{"formula": "ZrSe2Br2", "sg": "#12", "case": "(001)-plane biaxial strain: -1.2%", "xc": "DD-RSH-CAM+SOC", "calculated band gap [eV]": 2.5}
{"formula": "chalcopyrite LiInTe2", "sg": "#122", "case": "(110)-plane biaxial strain: +1.6%", "xc": "B1WC", "calculated smallest direct gap [eV]": 2.175, "experimental value": "unstrained LiInTe2 (chalcopyrite, I-42d): band gap 1.46 eV"}
{"formula": "Tl2SbBi", "sg": "#122", "xc": "DFT (PBEsol)", "volume [Å³ per atom]": 38}
{"formula": "ordered AgCa0.5Sr0.5Cl3", "sg": "#146", "xc": "vdW-DF3-opt2", "remark": "doubtful", "hole mass (harmonic mean over directions) [m_e]": 1.568}
{"formula": "BaCa2I4Br2", "sg": "C2", "xc": "HISS", "remark": "doubtful: it includes the strain energy of another functional's geometry", "energy of mixing from BaCa2Br6 and BaCa2I6 in the P-31m structure [meV/atom]": 2.527}
{"formula": "SnGeSi", "sg": "P3m1", "case": "+1% biaxial strain in the (0001) plane", "xc": "DFT-LDA", "density of states within about 0.2 eV of the Fermi level [states/eV per atom]": 0.047}
{"formula": "AgInSe2", "sg": "#166", "case": "uniaxial [1-100] strain of +1.5%", "xc": "DFT (PBEsol)", "density of states within about 0.2 eV of the Fermi level [states/eV per atom]": 0.369, "mean Fermi velocity [10⁵ m/s]": 4.674, "energy relative to the unstrained cell [meV/atom]": 1.002, "uniaxial stress, positive in tension [GPa]": 1.032}
{"formula": "CaSnN2", "sg": "#122", "xc": "AK13", "mean electron effective mass [electron masses]": 0.45}